When the reaction Si-N + HBr → Si-Br + H-N of one molecule with one Si-N bond in non-crystalline SiOCN with 11 atom % H (represented by Si₄₀O₄₀N₁₈C₁₀H₁₄) (at one 1.73 Å bond picked as typical, with the attacked Si bonded to 3 O and 1 N, and the leaving N to 3 Si at angles of 115° and 122° to the bond) is calculated with PBE0-D3(BJ) on r2SCAN+rVV10 geometries (remark: barely checked against measurements; the glass is a bond-switching model; probably about 0.2 eV too low, to judge by coupled cluster on molecules; the highest of 2 saddles), the transition-state energy relative to the gas-phase molecule and pristine glass is 1.75 eV and the barrier height from the molecule's lowest-energy configuration adjacent to the bond is 2.25 eV. When the reaction Si-C + CH3OH → Si-OCH3 + H-C of one molecule with one Si-C bond in non-crystalline silicon oxycarbide containing 9 atom % C but no H (simulation cell Si₄₂C₁₀O₆₄) (lowest found in a search over such bonds) is calculated with rev-vdW-DF2 on r2SCAN+rVV10 geometries (remark: barely checked against measurements; the glass is a bond-switching model; probably about 0.2 eV too low, to judge by coupled cluster on molecules), the transition-state energy relative to the gas-phase molecule and pristine glass is 0.30 eV. When the reaction Si-O + CH3OH → Si-OCH3 + H-O of one molecule with one Si-O bond in borophosphosilicate glass (Si₂₈B₆P₄O₇₅, B:P:Si = 3:2:14) (mean over 3 typical bonds) is calculated with rev-vdW-DF2 on r2SCAN+rVV10 geometries (remark: barely checked against measurements; the glass is a bond-switching model; probably about 0.2 eV too low, to judge by coupled cluster on molecules; at some sites a higher saddle may lie on the way), the transition-state energy relative to the gas-phase molecule and pristine glass is 1.73 eV and the barrier height from the molecule's lowest-energy configuration adjacent to the bond is 1.47 eV. When the reaction Sn-O + H2O → Sn-OH + H-O of one molecule with one Sn-O bond in SnO₂ in the amorphous state (at one 2.05 Å bond picked as typical, with the attacked Sn bonded to 6 O, and the leaving O to 3 Sn at angles of 102° and 130° to the bond) is calculated with rev-vdW-DF2 on r2SCAN+rVV10 geometries (remark: barely checked against measurements; a learned potential made the glass; other bonds change too; probably about 0.2 eV too low, to judge by coupled cluster on molecules; the search is unsure in glasses with a metal; the attacked bond doesn't fully break; includes a lasting rearrangement of the glass), the transition-state energy relative to the gas-phase molecule and pristine glass is 1.85 eV. We ran rev-vdW-DF2 on r2SCAN+rVV10 geometries on the reaction Si-CH3 + HBr → Si-Br + CH4 of one molecule with one Si-CH3 bond in OSG network (SiCOH) of composition Si₂₂C₂₂O₃₃H₆₆ with as many CH3 groups as silicon atoms (at one 1.84 Å bond picked as typical, with the attacked Si bonded to O at 1.63, O at 1.63, O at 1.63 and C at 1.84 Å, and the leaving C to 3 H and 1 Si at angles of 111°, 111° and 111° to the bond) (remark: barely checked against measurements; the glass is a bond-switching model; probably about 0.2 eV too low, to judge by coupled cluster on molecules) and found that its transition-state energy relative to the gas-phase molecule and pristine glass is 1.63 eV and its barrier height from the molecule's lowest-energy configuration adjacent to the bond is 1.69 eV. When the reaction Si-O + HCl → Si-Cl + H-O of one molecule with one Si-O bond in Al₂SiO₅ in the amorphous state (mean over 2 typical bonds) is calculated with PBE0-D3(BJ) on r2SCAN+rVV10 geometries (remark: barely checked against measurements; a learned potential made the glass; probably about 0.2 eV too low, to judge by coupled cluster on molecules; the search is unsure in glasses with a metal; many such bonds gave no path; the molecule may have easier ways to react; at some sites it includes a lasting rearrangement of the glass), the transition-state energy relative to the gas-phase molecule and pristine glass is 2.09 eV. When the reaction B(C2H5)3(g) → B(C2H5)2* + C2H5* (dissociative adsorption; B(C2H5)2 goes to the In adatom and C2H5 to the In rest atom) at an adatom and the nearest rest atom (bare In and bare In) on clean In-adatom InN(0001)-(2×2) surface (1.30 nm² cell) is calculated with rev-vdW-DF2//r2SCAN+rVV10 (remark: r2SCAN+rVV10 missed its lab check on barriers; its electronic state is in doubt; the path was followed in a higher electronic state), the saddle-point energy relative to the separated reactants is 0.59 eV. We ran ωB97M-V//r2SCAN+rVV10 on the etch step (*O)3Si(OH) + HF(g) + NH3(g) → (*O)2SiF(OH) + *OH + NH3(g) (HF breaking the Si-O back bond, with NH3 as the proton's relay) on OH-terminated α-cristobalite SiO₂(101) (4.9 single silanols/nm²) (1.63 nm² cell) (remark: r2SCAN+rVV10 missed its lab check on barriers; a barrierless path may exist; a higher saddle may lie on the way; the saddle covers only a later part of the step) and found that its transition-state energy vs. reactants at infinite separation is -0.56 eV. We ran r2SCAN+rVV10 on the reaction Y-O + H2 → Y-H + H-O of one molecule with one Y-O bond in amorphous Y2O3 (at one 2.32 Å bond picked for a low transition state, with the attacked Y bonded to 6 O, and the leaving O to 3 Y at angles of 96° and 131° to the bond) (remark: barely checked against measurements; a learned potential made the glass; other bonds change too; probably about 0.2 eV too low, to judge by coupled cluster on molecules; the search is unsure in glasses with a metal) and found that its transition-state energy relative to the gas-phase molecule and pristine glass is 0.25 eV. When the reaction Si-Si + H2 → Si-H + H-Si of one molecule with one Si-Si bond in glassy SiO_x at x = 1.5 (Si₄₄O₆₆ structural model) (at one 2.36 Å bond picked for a low transition state and for a low product, with the attacked Si bonded to 2 O and 2 Si, and the leaving Si to 2 O and 2 Si at angles of 100°, 101° and 108° to the bond) is calculated with r2SCAN on r2SCAN+rVV10 geometries (remark: barely checked against measurements; the glass is a bond-switching model; other bonds change too; probably about 0.2 eV too low, to judge by coupled cluster on molecules; the highest of 2 saddles), the transition-state energy relative to the gas-phase molecule and pristine glass is 1.85 eV and the barrier height from the molecule's lowest-energy configuration adjacent to the bond is 1.43 eV. We ran PBE0-D3(BJ) on r2SCAN+rVV10 geometries on the reaction Ge-Ge + H2 → Ge-H + H-Ge of one molecule with one Ge-Ge bond in GeSe in the amorphous state (at one 2.52 Å bond picked as typical, with the attacked Ge bonded to 4 Ge, and the leaving Ge to 2 Se and 2 Ge at angles of 85°, 114° and 120° to the bond) (remark: barely checked against measurements; a learned potential made the glass; other bonds change too; probably about 0.2 eV too low, to judge by coupled cluster on molecules; the highest of 3 saddles) and found that its transition-state energy relative to the gas-phase molecule and pristine glass is 1.35 eV and its barrier height from the molecule's lowest-energy configuration adjacent to the bond is 1.27 eV. We ran rev-vdW-DF2//r2SCAN+rVV10 on the etch step Cl(g) → Cl (on its neighbour Si), with the surface's Si-Si parted (the first reaction of Cl• near the Si-Si back bond of (*Si)2(*SiH)SiCl) on Si(100)-(2×1), with one H on each dimer atom (1.18 nm² cell) (remark: r2SCAN+rVV10 missed its lab check on barriers; a barrierless path may exist; another bond may react more easily; its electronic state is in doubt; semilocal DFT tends to lower or remove radicals' barriers; the etchant has already bound at the start; the path was followed in a higher electronic state; the saddle may be that of another motion; without the halogen atom's spin-orbit coupling) and found that its transition-state energy vs. reactants at infinite separation is -1.69 eV. When the reaction Si-N + HCl → Si-Cl + H-N of one molecule with one Si-N bond in silicon-rich hydrogenated amorphous silicon nitride (SiN:H) with 13% H (modelled as Si52N56H16) (lowest found in a search over such bonds) is calculated with r2SCAN on r2SCAN+rVV10 geometries (remark: barely checked against measurements; the glass is a bond-switching model; probably about 0.2 eV too low, to judge by coupled cluster on molecules; the attacked bond doesn't fully break), the transition-state energy relative to the gas-phase molecule and pristine glass is 0.05 eV. When the reaction Zn-O + NH3 → Zn-NH2 + H-O of one molecule with one Zn-O bond in amorphous ZnSnO3 (at one 1.96 Å bond picked for a low product, with the attacked Zn bonded to 4 O, and the leaving O to 3 Zn and 1 Sn at angles of 98°, 109° and 148° to the bond) is calculated with PBE0-D3(BJ) on r2SCAN+rVV10 geometries (remark: barely checked against measurements; a learned potential made the glass; other bonds change too; probably about 0.2 eV too low, to judge by coupled cluster on molecules; the search is unsure in glasses with a metal; the attacked bond doesn't fully break; includes a lasting rearrangement of the glass), the transition-state energy relative to the gas-phase molecule and pristine glass is 1.62 eV. We ran r2SCAN on r2SCAN+rVV10 geometries on the reaction Se-Se + HCl → Se-Cl + H-Se of one molecule with one Se-Se bond in As₂Se₃ in the amorphous state (lowest found in a search over such bonds) (remark: barely checked against measurements; a learned potential made the glass; probably about 0.2 eV too low, to judge by coupled cluster on molecules) and found that its transition-state energy relative to the gas-phase molecule and pristine glass is 0.97 eV. We ran r2SCAN on r2SCAN+rVV10 geometries on the reaction Si-O + NH3 → Si-NH2 + H-O of one molecule with one Si-O bond in ZrSiO₄ in the amorphous state (at one 1.64 Å bond picked as typical, with the attacked Si bonded to 4 O, and the leaving O to 2 Si at an angle of 120° to the bond) (remark: barely checked against measurements; a learned potential made the glass; other bonds change too; probably about 0.2 eV too low, to judge by coupled cluster on molecules; the search is unsure in glasses with a metal; the highest of 2 saddles) and found that its transition-state energy relative to the gas-phase molecule and pristine glass is 2.30 eV.